Computed values

an O vacancy with added H near the interface of amorphous La2O3 on amorphous HfO2 (0.5 Å into the amorphous HfO2 from interface 1) was studied in DFT (r2SCAN) (remark: one site in one model; shallow levels aren't counted; the passivant doesn't stay bonded at the defect; includes a wider rearrangement of the stack), where its stable charge state at the VBM of amorphous La2O3 equals 3 e and its thermodynamically stable charge state for EF at the a-La2O3 CBM equals -1 e.